Simulation summary

| Formula | System | Method | Remark | Result |
|---|---|---|---|---|
| pristine (1̄11) facet of monoclinic-phase HfO₂ | ordered monolayer of the amine C12H27N (R-NH2 → RNH2*, R = dodecyl), molecules packed at 2.29 per nm², 1 to a cell | rev-vdW-DF2 | this kind of calculation missed its lab check; such tilts were far too large | θ_tilt of the chains (vs surface normal) 67 degrees |
| the reaction MoO(OH)Cl2* → MoOCl2* + OH* on Mo/N-terminated β-Mo2N(001) | - | harmonic transition-state theory on optB88-vdW//rev-vdW-DF2 | the same calculation in rev-vdW-DF2 missed its lab check on barriers | log10(k_f/s⁻¹) at 200 °C 1.6; log10(k_f/s⁻¹) at 300 °C 3.7; log10(k_f/s⁻¹) at 400 °C 5.2; log₁₀(k_−1/s⁻¹), reverse step, per site with θ = 1 for each reacting adsorbate, T = 300 °C 10.1 |
| thermal ALD of Ru on Ru(0001) from Ru(acac)3, then O3 | doses: 10 Pa for 2 s then 100 Pa for 10 s, with 5 s purges, acac: acetylacetonate | a mean-field microkinetic model on r²SCAN+rVV10//rev-vdW-DF2 (worse than guessing on published processes) | this model missed its lab check; the model has no sink for the precursor's carbon, so any that stays limits growth; no growth of Ru, with solid RuO2 favoured; that may be false, as this functional puts deposition too far uphill | net Ru deposition per ALD cycle at 100 °C 0.00 atoms/nm² |
| outward S diffusion at RuAl(100) (Al-terminated) | 1.4 S atoms/nm², from the most stable subsurface site within 2.15 Å of the surface to the most stable surface site | r²SCAN+rVV10 on rescaled rev-vdW-DF2 geometries | not checked against measurements; a host atom moved far off its site; metastable, as a structure with a displaced host atom lies over 1 eV lower; the saddle leads to a state with a displaced host atom | overall ΔE‡ (no ZPE correction) 1.06 eV |